[HSE06] polar orthorhombic hafnium oxide (Pca2_1, #29), Al–N complex (Al(Hf)–N(O)), charge +1, spin 1/2, on the O site with 3 Hf at a mean 2.10 Å, about C1 symmetry, nucleus: Hf with 7 O at 2.09 to 2.29 Å, 3.12 Å from the atom with the most spin (remark: the electron may be partly the host's own; the isotropic part lacks core polarization): A_iso(¹⁷⁷Hf) = 23.6 MHz, ¹⁷⁷Hf anisotropic hyperfine parameter b (A∥ = a + 2b) = 2.11 MHz